DFT results

DFT (LDA) gives a Te-for-S substitution in MoNbSSe3 (Pmm2, #25) (substitution level 1/4) a density of electronic states g(E) within roughly 0.4 eV on either side of the Fermi level of 0.554 states/eV per atom.
MS0 predicts that a neutral missing Te atom (site 2 of 8) in Mo2TiWTe8 (P1, #1) (supercell of 24 atoms) has a density of electronic states g(E) within roughly 0.4 eV on either side of the Fermi level of 0.197 states/eV per atom.
DFT-r2SCAN gives Lu2Y3LaN6 (C2, #5) a m_h* (harmonic average over directions) of 0.406 m₀.
DFT-r2SCAN predicts that an AgTi2(101) slab (I4/mmm, #139) (slab thickness = 14.1 Å) has a surface energy per unit area of 2.0 J/m2.
HISS+SOC predicts that NbScO4 (C2/m, #12) has a CBM effective mass of 0.98 m₀.
PET-MAD-S 1.6 (machine-learned potential) gives an YSeF(11-20) slab (P6_3/mmc, #194) (slab thickness = 7.9 Å) a surface energy per unit area of 0.8 J/m2.
DFT-r2SCAN predicts that a ZnAu5Sr(100) slab (I-4m2, #119) (slab thickness = 3.6 Å) has a workfunction of 4.8 eV.
DFT-PBEsol gives a La-for-Sr substitution in Pt3RhSr2Si4 (P-4m2, #115) (substitution level 1/8) a density of electronic states g(E) within roughly 0.4 eV on either side of the Fermi level of 0.471 states/eV per atom.